We ran hybrid DFT (HSE06) on a Ni-for-Pd substitution (Ni_Pd) (10-fold site) in CaPd₁₂ intermetallic in P6/mmm, hexagonal (substituted fraction x = 1/36) and found that its density of states within about 0.4 eV of the Fermi level is 0.588 states/eV per atom, its spin polarisation near the Fermi level is -44.93 % and its largest spin moment on one atom is 1.529 μB.
We ran DFT (LDA) on palladium(111) in Fm3̄m, cubic (film thickness 4.5 Å) and found that its theoretical band gap is 0.00 eV. Experimentally, bulk Pd (Fm-3m) has a band gap of 0 eV (a metal, no gap).
We ran BEEF-vdW on the (110) surface of Y₅ScAl₄ intermetallic in P4/mmm, tetragonal (film thickness 10.1 Å) and found that its work function is 3.55 eV.
When the (010) surface of Y5HfP6 in C2/m (5.9 Å film) is calculated with DFT (PBEsol), the density of states within about 0.2 eV of the Fermi level is 0.401 states/eV per atom.
When La₄PSe₂S in I4/mmm, tetragonal is calculated with DFT (r2SCAN), the elastic constant C33 is 179.0 GPa, the elastic constant C44 is 26.10 GPa, the energy of mixing from La4PSe3 and La4PS3 in the I4/mmm structure is 12.39 meV/atom, the Poisson's ratio (Hill average) is 0.268, the longitudinal speed of sound in a polycrystal is 4.760 km/s and the transverse speed of sound in a polycrystal is 2.681 km/s.
When the (100) surface of In2S3 in P21/m (12.4 Å film) is calculated with HISS, the theoretical smallest direct gap is 2.524 eV. Experiment gives bulk In2S3 (β, I41/amd) a smallest direct gap of 2.03 eV (300 K, optical).
We ran DFT (PBEsol) on an In-for-Al substitution (In_Al) in magnesium rhodium aluminum germanide Mg₂RhAl₄Ge₂ in C2/m, monoclinic (substituted fraction x = 1/16) and found that its substitution energy is 0.80 eV.
We ran DFT (PBEsol) on Co₂PtPd intermetallic in P4/mmm, tetragonal and found that its lattice constant a is 2.646 Å and its lattice constant c is 14.66 Å.
We ran hybrid DFT (HSE06) on a Cd-for-Mg substitution (Cd_Mg) in magnesium aluminate in I4₁/amd, tetragonal (substituted fraction x = 1/4) and found that its lattice constant a is 5.766 Å, its lattice constant c is 8.169 Å, its mean distance from the doped site to its 4 nearest neighbours is 2.078 Å and its change in volume per atom is 3.018 %.
When ordered BeGe₀.₅Si₀.₅P₂ in I4̄, tetragonal is calculated with DFT (PBEsol), the bulk modulus is 94 GPa.
We ran MVS on the strontium lanthanum silicide SrLaSi₃ in Cmcm, orthorhombic and found that its theoretical band gap is 0.00 eV.
When a sheet of ZrS2Br2 in C2/m (2 layers) is calculated with r²SCAN+D3(BJ)-ATM, the theoretical smallest direct gap is 1.837 eV.
When a neutral Zn vacancy (site 4 of 4) in ScHf3Zn8 in P3m1 (36-atom cell) is calculated with hybrid DFT (HSE06), the density of states within about 0.4 eV of the Fermi level is 0.665 states/eV per atom.
We ran hybrid DFT (HSE06) on Be substituting for Pt (site 3 of 3) in Pt3Al in P4/mbm (1 in 24) and found that its density of states within about 0.4 eV of the Fermi level is 0.352 states/eV per atom.
We ran HSEsol on Y₃CuAg₂ intermetallic in P4/mmm, tetragonal and found that its volume is 22.4 Å³ per atom.
We ran HSEsol on the (001) surface of yttrium palladium germanide Y₂PdGe in P2₁/m, monoclinic (film thickness 14.5 Å) and found that its theoretical band gap is 0.00 eV.